Simulation summary

GaSe-like AlTe monolayer supported on a polar α-In₂Se₃-like In₂S₃ monolayer, 1×1 on 1×1 supercells, polar layer strained to fit, its dipole pointing away from the GaSe-type AlTe on its sixfold side by rev-vdW-DF2 (remark: not checked against measurements; rough, as the gap is nearly or fully closed) => valence band edge of GaSe-type AlTe relative to the vacuum below the polar layer -4.868 eV, conduction band edge of GaSe-type AlTe relative to the vacuum below the polar layer -3.095 eV